Simulation summary

Within DFT (PBEsol), CHf2N [R3m] is found to have an average DOS within approximately ±0.4 eV of the Fermi level of 0.327 states/eV per atom.

Within DFT (r2SCAN), Fe4MoTa [P-3m1] is found to have an average DOS within approximately ±0.4 eV of the Fermi level of 0.987 states/eV per atom, a spin polarisation in the vicinity of the Fermi level of -1.64 % and a maximum local spin moment of 2.363 Bohr magnetons.

Within WC, PdSi2Ti2 [C2/m] is found to have an average DOS within approximately ±0.4 eV of the Fermi level of 0.622 states/eV per atom.

Neutral nickel on the zirconium site (NiZr) in FeNiSi2Zr [I-4m2] (25-atom simulation cell) was studied in PBEsol+SOC, where its average DOS within approximately ±0.4 eV of the Fermi level equals 0.651 states/eV per atom.

Within DFT (PBEsol), a neutral rhodium vacancy (Vac(Rh)) (site 1 of 2) in Rh6VW [P-6m2] (24-atom simulation cell) is found to have an average DOS within approximately ±0.4 eV of the Fermi level of 0.744 states/eV per atom.

Within BEEF-vdW, cadmium on the bismuth site (CdBi) in Bi3Ca5 [P63/mcm] (on 1 of 12 sublattice sites) is found to have an average DOS within approximately ±0.4 eV of the Fermi level of 0.372 states/eV per atom.

Within DFT (PBEsol), a neutral manganese vacancy (VMn) (site 1 of 2) in Mn2Ni [Pnma] (24-atom simulation cell) (remark: doubtful) is found to have an average DOS within approximately ±0.4 eV of the Fermi level of 1.020 states/eV per atom, a spin polarisation in the vicinity of the Fermi level of 3.10 %, a total spin moment m_s of the cell of 9.092 Bohr magnetons and a maximum local spin moment of 2.677 Bohr magnetons.

Within DFT (r2SCAN), neutral scandium on the platinum site (ScPt) (site 2 of 2) in Pt2ScZn [I-4m2] (36-atom simulation cell) is found to have an average DOS within approximately ±0.4 eV of the Fermi level of 0.336 states/eV per atom.

Hafnium on the niobium site (HfNb) (site 2 of 3) in C5Nb5Zr [P-1] (on 1 of 15 sublattice sites) was studied in r²SCAN+SOC, where its average DOS within approximately ±0.4 eV of the Fermi level equals 0.351 states/eV per atom.

Within DFT (LDA), silver on the titanium site (AgTi) in O5Ti4 [I4/m] (on 1 of 16 sublattice sites) is found to have an average DOS within approximately ±0.4 eV of the Fermi level of 0.375 states/eV per atom.

Within SCAN, zinc on the palladium site (ZnPd) (site 4 of 4) in GaPd9Sn2 [P4/mmm] (11.1% Zn doping) is found to have an average DOS within approximately ±0.4 eV of the Fermi level of 0.281 states/eV per atom.

Phosphorus on the nitrogen site (PN) in IN2Sr2 [C2/c] (on 1 of 12 sublattice sites) was studied in HISS (remark: doubtful: the cells may differ in a second way, such as a distortion that only some of them made, so their differences needn't come from the stated change), where its average DOS within approximately ±0.4 eV of the Fermi level equals 0.057 states/eV per atom.

Within rMS-RPBEl, neutral zinc on the magnesium site (ZnMg) in CuLaMgZn [F-43m] (32-atom simulation cell) is found to have an average DOS within approximately ±0.4 eV of the Fermi level of 0.543 states/eV per atom.

Within r²SCAN+D3(BJ)-ATM, AgRuScY [P4mm] is found to have an average DOS within approximately ±0.4 eV of the Fermi level of 0.518 states/eV per atom.

Within DFT (r2SCAN), As2Co2Ni3 [Ibam] is found to have an average DOS within approximately ±0.4 eV of the Fermi level of 0.824 states/eV per atom.

Neutral vanadium on the indium site in InRu3V2 [P4/mmm] (24-atom simulation cell) was studied in DFT (PBEsol), where its average DOS within approximately ±0.4 eV of the Fermi level equals 1.096 states/eV per atom, its spin polarisation in the vicinity of the Fermi level equals 3.74 %, its total spin moment m_s of the cell equals 0.600 Bohr magnetons and its maximum local spin moment equals 0.382 Bohr magnetons.

Neutral interstitial oxygen (O(i)) in MnO8Sb2Sn [Cmmm] (24-atom simulation cell) was studied in DFT (PBEsol) (remark: not the ground state), where its average DOS within approximately ±0.4 eV of the Fermi level equals 0.167 states/eV per atom, its spin polarisation in the vicinity of the Fermi level equals 62.10 %, its total spin moment m_s of the cell equals 9.362 Bohr magnetons and its maximum local spin moment equals 3.836 Bohr magnetons.

Within hybrid DFT (HSE06), arsenic on the silicon site (AsSi) (8-fold site) in Si5Sr3 [P31m] (on 1 of 15 sublattice sites) is found to have an average DOS within approximately ±0.4 eV of the Fermi level of 0.280 states/eV per atom.

Neutral carbon at an interstitial site (C(i)) in Pd5ScTe [P4/mmm] (28-atom simulation cell) was studied in AM05, where its average DOS within approximately ±0.4 eV of the Fermi level equals 0.463 states/eV per atom.

Gold on the copper site (AuCu) (site 3 of 5) in Co4Cu9Ru [P-6m2] (11.1% Au doping) was studied in DFT (r2SCAN), where its average DOS within approximately ±0.4 eV of the Fermi level equals 0.610 states/eV per atom, its spin polarisation in the vicinity of the Fermi level equals -33.76 %, its total spin moment m_s of the cell equals 8.385 Bohr magnetons and its maximum local spin moment equals 2.015 Bohr magnetons.

Al5CoNi2Ru2 [P4/mmm] was studied in DFT (PBEsol), where its average DOS within approximately ±0.4 eV of the Fermi level equals 0.495 states/eV per atom, its spin polarisation in the vicinity of the Fermi level equals 3.43 % and its maximum local spin moment equals 0.450 Bohr magnetons.

A neutral nickel vacancy (VNi) in AuNi4Ti [F-43m] (24-atom simulation cell) was studied in DFT (PBEsol), where its average DOS within approximately ±0.4 eV of the Fermi level equals 0.895 states/eV per atom.

Hf3MgN [Cmcm] was studied in DFT (PBEsol), where its average DOS within approximately ±0.4 eV of the Fermi level equals 0.598 states/eV per atom.

Within r²SCAN+D3(BJ), a neutral sulfur vacancy (VS) (site 2 of 4) in MoNb2S8Ta [Pmm2] (24-atom simulation cell) is found to have an average DOS within approximately ±0.4 eV of the Fermi level of 0.407 states/eV per atom.

Mg2Sc3Zr [P4/mmm] was studied in vdW-DF-C09, where its average DOS within approximately ±0.4 eV of the Fermi level equals 1.104 states/eV per atom.

Within DFT (PBEsol), a neutral scandium vacancy (VSc) in Ge2Sc [C2/c] (48-atom simulation cell) is found to have an average DOS within approximately ±0.4 eV of the Fermi level of 0.441 states/eV per atom.

Within MS-PBEl, neutral interstitial antimony (Sb(i)) in CoSbZn [F-43m] (24-atom simulation cell) is found to have an average DOS within approximately ±0.4 eV of the Fermi level of 0.559 states/eV per atom.

Pd substituting for Ir in LaCuIrGe2 [I-4m2] (1 in 5) was studied in AM05, where its average DOS within approximately ±0.4 eV of the Fermi level equals 0.606 states/eV per atom.

Within DFT (r2SCAN), a neutral carbon vacancy (VC) (next to 3 Nb and 1 Si) in C2NbSi [Pmn21] (32-atom simulation cell) is found to have an average DOS within approximately ±0.4 eV of the Fermi level of 0.388 states/eV per atom.

Within HISS, a neutral Co vacancy in CoAl3 [Cmcm] (24-atom cell) is found to have an average DOS within approximately ±0.4 eV of the Fermi level of 0.221 states/eV per atom.

Within DFT (LDA), MoSi2Ti2 [P4/mbm] is found to have an average DOS within approximately ±0.4 eV of the Fermi level of 0.521 states/eV per atom.

Within HSE12s, Nb3In [Pm-3n] is found to have an average DOS within approximately ±0.4 eV of the Fermi level of 1.105 states/eV per atom.